Simulation summary

Sr<sub>2</sub>AgGe (P2<sub>1</sub>/m)
functional: DFT-r2SCAN
mean atoms-in-molecules (AIM) basin volume for Sr: 22.6 Å3
mean atoms-in-molecules (AIM) basin volume for Ag: 36.2 Å3
mean atoms-in-molecules (AIM) basin volume for Ge: 40.6 Å3